First-principles data

formula; space group; theory; result
trigonal CsMgScBr6; P312; r2SCAN+rVV10 shifted to the HSE06 gap; "direct-transition absorption onset at α = 1 × 10⁴ cm⁻¹ 4.73 eV; calculated onset energy in excess of the band gap E_g 0.01 eV; direct-transition absorption onset at α = 10 × 10⁴ cm⁻¹ 4.81 eV; direct contribution to the absorption coefficient at 589 nm 0.00 per μm; maximum theoretical PV efficiency for a 0.5-micrometer-thick absorber (direct absorption only) 0.0 %"
tetragonal Ra2AmTaO6; I4/m; r2SCAN; magnetic polarization J 0.43 T
orthorhombic BaPuS3; Pnma; r2SCAN+rVV10; magnetization M 0.80 μB/atom
cubic NbCoNiAl; F-43m; r2SCAN; magnetization M 0.00 μB/atom
rhombohedral NpIBrF; R3m; r2SCAN+rVV10; magnetic polarization J 0.42 T
Li2MnV(P2O7)2; P1; r2SCAN+U; "magnetic moment on the manganese atom 3.38 μ_B; magnetic moment on the vanadium atom 1.53 μ_B"
BaCuHg2F8; P-1; r2SCAN shifted to the HSE06 gap; "direct-transition absorption onset at α = 1 × 10⁴ cm⁻¹ 4.14 eV; calculated onset energy in excess of the band gap E_g 0.40 eV; direct-transition absorption onset at α = 10 × 10⁴ cm⁻¹ 5.49 eV; direct contribution to the absorption coefficient at 589 nm 0.00 per μm; maximum theoretical PV efficiency for a 0.5-micrometer-thick absorber (direct absorption only) 0.0 %"
cubic U3Pd20Si6; Fm-3m; r2SCAN; "number of 3p electrons per silicon atom in filled states 2.8; mean energy of the filled silicon 3p states measured from the Fermi level -4.44 eV"
monoclinic Rb2SbB3O8; P2_1/c; r2SCAN; "d_NN(B–O) 1.36 Å; d_NN(Sb–O) 1.94 Å; d_NN(Rb–O) 2.72 Å"
monoclinic Pb2VOF6; C2/c; r2SCAN+U; "C44 20.9 GPa; C55 21.1 GPa; C66 23.3 GPa; C15 8.1 GPa; C25 1.4 GPa; C35 6.6 GPa"
orthorhombic TlAlTiO4; Imm2; r2SCAN; "mean Bader atomic volume of thallium 33.4 Å³; mean Bader atomic volume of aluminum 3.6 Å³; mean Bader atomic volume of titanium 8.4 Å³; mean Bader atomic volume of oxygen 18.4 Å³"
monoclinic Bi2MgAlO6; P2_1/c; HSE06; max. abs. magnetic moment per O atom (within atomic spheres) 0.14 μ_B
orthorhombic CrRuP; Pnma; r2SCAN; formation energy from the elements -0.63 eV per atom
tetragonal Ag2CuMnF8; I-4m2; r2SCAN+U; crystallographic density D_x 5.05 g/cc
rhombohedral Zn4TlP3; R-3m; r2SCAN; "interband contribution to ε_2 at 3 eV 22; interband contribution to ε_2 at 5 eV 13"
trigonal CsPuMo2O8; P-3m1; r2SCAN+U; magnetic moment on the plutonium atom 4.37 μ_B